CuAlBr4 (P-42c, #112) (evaluated at temperature T = 300 K) was studied in r2SCAN+rVV10, where its median free path ℓ of the phonons that carry heat equals 15 nm, its median group velocity of heat-carrying phonons equals 1.5 km s⁻¹ and its median relaxation time of heat-carrying phonons equals 8.9 ps.
Within HSE06+SOC, holes in Ba2BiTaO6 (C2/m) is found to have a Seebeck coefficient at 600 K and a carrier concentration of 1e+18 cm⁻³ of 588 uV/K, a Seebeck coefficient at 600 K and a carrier concentration of 1e+19 cm⁻³ of 391 uV/K, a Seebeck coefficient at 600 K and a carrier concentration of 1e+20 cm⁻³ of 206 uV/K and a Seebeck coefficient at 600 K and a carrier concentration of 1e+21 cm⁻³ of 79 uV/K.